{"compound": "reaction Ru(chd)(CO)3* → Ru(CO)3* + chd* on Ru(10-15) precovered with 5.9 CO per nm²", "system": "1.69 nm² cell, chd: 1,3-cyclohexadiene", "method": "harmonic transition-state theory on rev-vdW-DF2", "remark": "this method missed its lab check on clean surfaces' barriers; the barrier may be far too high, as the path may not begin at the reactant's lowest pose; any barrier to entering the layer is left out; may be too fast, as any rise to the separated fragments isn't counted; DFT didn't follow the whole path", "log10 of the reactive sticking coefficient at 300 °C, neglecting site blocking by the layer": 0.0}
{"compound": "the reaction H2O2* → 2 OH* on Mo(110) precovered with 12.5 CO per nm²", "system": "1.12 nm² cell", "method": "harmonic transition-state theory on r²SCAN+rVV10//rev-vdW-DF2", "remark": "the same calculation in rev-vdW-DF2 missed its lab check on clean surfaces' barriers; any barrier to entering the layer is left out; no saddle was found on the path", "log10 of the reactive sticking coefficient at 300 °C, neglecting site blocking by the layer": 0.0}
{"compound": "reaction Ir(EtCp)(chd)* → Ir(chd)* + (EtCp)* on Ir(211) precovered with 7.7 O per nm²", "system": "1.82 nm² cell, chd: 1,3-cyclohexadiene", "method": "harmonic transition-state theory on r²SCAN+rVV10//rev-vdW-DF2", "remark": "the same calculation in rev-vdW-DF2 missed its lab check on clean surfaces' barriers; the barrier may be too high, as the path starts above the reactants' lowest state; may be too fast, as any rise to the separated fragments isn't counted", "log10 of the reactive sticking coefficient at 300 °C, neglecting site blocking by the layer": 0.0}
{"compound": "Co(CO)₃(NO)* → Co(CO)₃* + NO* on the Co/Si-terminated CoSi(100) surface with 20.5 preadsorbed Co atoms/nm²", "system": "slab area 1.17 × 10⁻¹⁴ cm² per cell", "method": "harmonic transition-state theory on optB88-vdW//rev-vdW-DF2", "remark": "the same calculation in rev-vdW-DF2 missed its lab check on clean surfaces' barriers; may be too fast, as any rise to the separated fragments isn't counted", "common logarithm of the reaction probability per molecule striking the surface from the gas at 300 °C": 0.0}
{"compound": "reaction Rh(EtCp)(chd)* → Rh(EtCp)* + chd* on Rh(211) precovered with 7.9 O per nm²", "system": "1.78 nm² cell, chd: 1,3-cyclohexadiene", "method": "harmonic transition-state theory on optB88-vdW//rev-vdW-DF2", "remark": "the same calculation in rev-vdW-DF2 missed its lab check on clean surfaces' barriers; the layer rearranges into a higher form than its reference, and a lower one may exist; may be too fast, as any rise to the separated fragments isn't counted", "log10 of the reactive sticking coefficient at 300 °C, neglecting site blocking by the layer": 0.0}
{"compound": "reaction HI* → H* + I* on Al-terminated γ-TiAl(110) precovered with 7.3 I per nm²", "system": "slab area 1.37 × 10⁻¹⁴ cm² per cell", "method": "harmonic transition-state theory on rev-vdW-DF2", "remark": "this method missed its lab check on clean surfaces' barriers; the layer has a lower arrangement that the search missed; the surface itself rearranges; counts from the reactant's rearranged layer; the search may have missed a lower arrangement of the layer; may include a further rebuilding of the surface", "log10 of the reactive sticking coefficient at 300 °C, neglecting site blocking by the layer": -3.2}
{"compound": "SiH₂I₂(ads) → SiH₂I(ads) + I(ads) on Si-terminated tetragonal MoSi₂(112), CO-precovered at 9.7 nm⁻²", "system": "slab area 1.24 × 10⁻¹⁴ cm² per cell", "method": "harmonic transition-state theory on rev-vdW-DF2", "remark": "this method missed its lab check on clean surfaces' barriers; the layer has a lower arrangement that the search missed; the barrier may be too high, as the path starts above the reactants' lowest state; the surface itself rearranges; counts from the reactant's rearranged layer; the top may be too high, as its layer is in a higher form than the reactant's; may include a further rebuilding of the surface", "log10 of the reactive sticking coefficient at 300 °C, neglecting site blocking by the layer": -17.7}
{"compound": "the reaction TaF5* → TaF4* + F* on Si-terminated TaSi2(10-12) precovered with 15.7 F per nm²", "system": "1.53 nm² cell", "method": "harmonic transition-state theory on RPBE//rev-vdW-DF2", "remark": "the layer has a lower arrangement that the search missed; the surface itself rearranges; counts from the reactant's rearranged layer; the search may have missed a lower arrangement of the layer; may include a further rebuilding of the surface; any barrier to entering the layer is left out; may be too fast, as any rise to the separated fragments isn't counted", "log10 of the reactive sticking coefficient at 300 °C, neglecting site blocking by the layer": -14.2}
{"compound": "Ru(CO)₅* → Ru(CO)₄* + CO* on Al-terminated RuAl(100) with 14.9 preadsorbed Al atoms/nm²", "system": "slab area 1.61 × 10⁻¹⁴ cm² per cell", "method": "harmonic transition-state theory on RPBE//rev-vdW-DF2", "remark": "the surface itself rearranges; the layer is metastable; may be too fast, as any rise to the separated fragments isn't counted; further bonds break past the saddle", "common logarithm of the reaction probability per molecule striking the surface from the gas at 300 °C": -8.8}
{"compound": "the reaction Co(tmeda)Cl2* → Co(CH3N(CH3)CH2CHN(CH3)CH3)Cl2* + H* on Si-terminated CoSi2(111) precovered with 8.1 Cl per nm²", "system": "1.49 nm² cell, tmeda: tetramethylethylenediamine", "method": "harmonic transition-state theory on rev-vdW-DF2", "remark": "this method missed its lab check on clean surfaces' barriers; the barrier may be far too high, as the path may not begin at the reactant's lowest pose; the surface itself rearranges; may be too fast, as any rise to the separated fragments isn't counted", "log10 of the reactive sticking coefficient at 300 °C, neglecting site blocking by the layer": -17.1}
{"compound": "the reaction SiH3CH3* → SiH2CH3* + H* on Si-terminated C54-TiSi2(111) precovered with 1.7 C6H6 per nm²", "system": "1.82 nm² cell", "method": "harmonic transition-state theory on RPBE//rev-vdW-DF2", "remark": "any barrier to entering the layer is left out", "log10 of the reactive sticking coefficient at 300 °C, neglecting site blocking by the layer": -7.6}